Q: What does DFT-r2SCAN give for monoclinic NiSb₄Sr₃Zn₂ (Cm, monoclinic)?
A: The cell volume per atom is 27.3 A^3/atom.

Task: estimate the r2SCAN+rVV10 result for tetragonal AgFe₅Se₂ (P4/mmm, tetragonal).
Answer: theoretical density 6.21 g cm⁻³, decomposition energy ΔE_d (compound minus competing phases) 271 meV per atom, atomisation energy per atom 4.07 eV atom⁻¹ and DOS(E_F) 0.78 per eV per atom

Task: estimate the a photovoltaic cell's simulation (drift-diffusion, with HSE06's gap and AMSET on r2SCAN's bands) result for hexagonal ClRhS (P6₃mc, hexagonal) (light: 405, lifetime: 1, gap: HSE06, bands: semilocal).
Answer: η_PV (405 nm laser illumination) 57.4 %, open-circuit photovoltage under laser excitation at 405 nm 1.98 V, short-circuit current per unit incident power under 405 nm laser illumination 324 mA/W and fill factor (FF) under a 405 nm laser 89 %

Task: estimate the DFT-HSE06 result for triclinic CsLaS₁₀Sn₄ (P1̄, triclinic).
Answer: calculated smallest direct band-gap energy E_g,dir 2.30 eV